DFT results

Calculations on a freestanding Hf0.5Zr0.5O2 membrane with (101) faces and 8 cation layers, derived from the centrosymmetric Pbcn polymorph (indices based on a 4.9 × 5.7 × 5.2 Å unit cell, layered Hf/Zr ordering, 2 adsorbed H2O per face, 41 Å² surface cell) with LDA on r²SCAN+rVV10 geometries (remark: the same calculation in r2SCAN+rVV10 missed its lab check; the bare film is only metastable; it may have no barrier to the lower form; only metastable) yield a [E(slab + n H2O) − E(bare slab) − n E(H2O)]/n of -1.826 eV.